When the (001) ordered W0.6Mo0.4Si2 surface (space group #69) (film 11.4 angstroms in thickness) is calculated with DFT (PBE), the density of electronic states g(E) within roughly 0.2 eV on either side of the Fermi level is 0.473 states/eV per atom.
We ran DFT-LDA on the (11-20) Al4CuRu surface (space group #166) (film 6.1 angstroms in thickness) and found that its density of electronic states g(E) within roughly 0.2 eV on either side of the Fermi level is 0.620 states/eV per atom.
We ran r2SCAN meta-GGA on the (10-10) Mo2W surface (space group #164) (film 3.8 angstroms in thickness) and found that its density of electronic states g(E) within roughly 0.2 eV on either side of the Fermi level is 0.938 states/eV per atom.
We ran rVV10 on the (010) Si4TiV surface (space group #38) (film 6.9 angstroms in thickness) and found that its density of electronic states g(E) within roughly 0.2 eV on either side of the Fermi level is 0.537 states/eV per atom.
When the (11-20) AgCrSeTe surface (space group #160) (film 8.6 angstroms in thickness) is calculated with vdW-DF-cx, the density of electronic states g(E) within roughly 0.2 eV on either side of the Fermi level is 0.445 states/eV per atom, the spin polarization near the Fermi level is 99.46 % and the highest spin magnetic moment among all atomic sites is 3.160 μB.
We ran DFT-LDA on a (001)-oriented film of platinum diarsenide (roughly 11 angstroms thick) and found that its density of electronic states g(E) within roughly 0.2 eV on either side of the Fermi level is 0.409 states/eV per atom.
When the (100) surface of HfNiSi2 (space group Pmn21) (7.7 Å film) is calculated with DFT (PBEsol), the density of electronic states g(E) within roughly 0.2 eV on either side of the Fermi level is 0.403 states/eV per atom.
When PtSi2Ti (space group #26) is calculated with r2SCAN meta-GGA, the density of electronic states g(E) within roughly 0.2 eV on either side of the Fermi level is 0.367 states/eV per atom.
We ran r2SCAN meta-GGA on the (100) tetragonal yttrium dicarbide surface (space group #139) (film 5.4 angstroms in thickness) and found that its density of electronic states g(E) within roughly 0.2 eV on either side of the Fermi level is 0.364 states/eV per atom.
When the (11-20) NiPd surface (space group #166) (film 6.6 angstroms in thickness) is calculated with DFT (PBE), the density of electronic states g(E) within roughly 0.2 eV on either side of the Fermi level is 1.563 states/eV per atom, the spin polarization near the Fermi level is -73.94 % and the highest spin magnetic moment among all atomic sites is 0.872 μB.
When IrPtSi2 (space group #26) is calculated with rev-vdW-DF2, the density of electronic states g(E) within roughly 0.2 eV on either side of the Fermi level is 0.146 states/eV per atom.
When the (10-10) platinum diantimonide surface (space group #164) (film 3.5 angstroms in thickness) is calculated with r2SCAN meta-GGA, the density of electronic states g(E) within roughly 0.2 eV on either side of the Fermi level is 0.960 states/eV per atom.